Computed values

DFT-PBEsol gives TaRu2Fe (Fm-3m) a net spin moment of 1.1 μB/atom.
HISS predicts that a (10-10)-cut slab of BaCa3Pd (slab thickness of about 14 Å, indexed in the ordered cell, Ba atoms nearest the surface replaced with Eu) has a net spin moment of 0.8 μB/atom.
DFT (LDA) gives CaMnCl6 (C2) a net spin moment of 0.4 μB/atom.
TASK predicts that the (010) face of ErSeO3Cl (Pnma) (6.9 Å slab) has a net spin moment of 0.5 μB/atom.
DFT-r2SCAN predicts that the (010) face of AgSnCrSe3 (Cmcm) (21.5 Å slab) has a net spin moment of 0.5 μB/atom.
DFT-PBEsol gives a (110)-cut slab of Rh5CoAl4 (with a thickness of about 8 Å) a net spin moment of 0.3 μB/atom.
HSEsol gives the (110) face of η-trimanganese dinitride (7.9 Å slab) (remark: not the ground state) a net spin moment of 2.5 μB/atom.
DFT-HSE06 gives the (010) face of Na3ErCl6 (P21/c) (3.6 Å slab) a net spin moment of 0.3 μB/atom.
r2SCAN+rVV10 predicts that the (101) face of Fe4CoAl (P4/mmm) (10.7 Å slab) has a net spin moment of 2.1 μB/atom.
rev-vdW-DF2 gives a (001) film of Fe2Ir5Ni2 (about 11 Å thick (on the ordered crystal's own axes), with Ru for the outermost Fe) a net spin moment of 0.2 μB/atom.
DFT-r2SCAN predicts that the (110) face of Mg3VRh4 (P4/mmm) (4.3 Å slab) has a net spin moment of 0.0 μB/atom.
DFT-r2SCAN gives Fe2PtPd (P4/mmm) a net spin moment of 1.7 μB/atom.
DFT-HSE06 predicts that the (100) face of FeNbGe2 (P4/nmm) (5.4 Å slab) has a net spin moment of 0.7 μB/atom.
DFT-r2SCAN predicts that Co3AgCu2 (Pm) has a net spin moment of 0.9 μB/atom.
vdW-DF-C09 predicts that the (101) surface of K2RuCl4Br2 (I4/mmm) (11.4 Å film) has a net spin moment of 0.2 μB/atom.
WC gives GdNiAl (P-62m) a net spin moment of 2.4 μB/atom.
DFT (LDA) gives a (001)-cut slab of Ba2CoN2 (thickness ≈ 13 Å, indices referred to the ordered cell) a net spin moment of 0.2 μB/atom.
PBEsol+SOC predicts that the (0001) face of VPd3 (P63/mmc) (4.4 Å slab) has a net spin moment of 0.4 μB/atom.
r2SCAN+rVV10 predicts that an isolated sheet of MnCr2O8 (P-3) (1L) has a net spin moment of 0.3 μB/atom.
B3PW91 predicts that ScInGaCrO6 (R3) has a net spin moment of 0.3 μB/atom.
BEEF-vdW predicts that an isolated sheet of TiMnS4 (P2/m) (N = 2 layers) has a net spin moment of 0.5 μB/atom.
vdW-DF2 predicts that BaEuH2Cl2 (Imma) has a net spin moment of 1.2 μB/atom.
DFT-r2SCAN gives Hf3Sc3Mn2Ru4 (I4/mmm) a net spin moment of 0.4 μB/atom.
SCAN gives RuPdPtO6 (P312) a net spin moment of 0.2 μB/atom.